DFT-r2SCAN predicts that tetragonal Bi$_{2}$AlHf$_{4}$ (space group I4/mcm, no. 140) has a magnetization M of 0.3 μ_B/atom.

r2SCAN+rVV10 gives orthorhombic C$_{12}$H$_{8}$Br$_{2}$CoN$_{4}$ (space group Pnnm, no. 58) a shortest C–H bond length of 1.08 Å, a shortest C–N bond length of 1.16 Å, a first-neighbor distance r(C–C) of 1.38 Å, a shortest Co–N bond length of 2.12 Å and a shortest Co–Br bond length of 2.59 Å.

DFT-r2SCAN gives BaAl4O7 (space group C2/c) a G of 50.6 GPa, a Young's modulus of 131 GPa, a Poisson's ratio (μ) of 0.30, a crystal density of 3.58 g/cm3, a bulk modulus of elasticity of 107 GPa and a universal anisotropy factor A$_{U}$ of 0.38.

DFT-r2SCAN gives cubic ZrCu$_{3}$LiS$_{4}$ (space group P$\bar{4}$3m, no. 215) a m$_{e}$* (DOS) of 2.1 m₀, a CB effective density of states at room temperature of 7.5e+19 per cm³, a gap to the next-higher conduction band of 0.21 eV, a hole mass of 1.4 m₀, a m$_{h}$* (DOS) of 5.1 m₀ and an effective density of states in the valence band at room temperature of 2.8e+20 per cm³.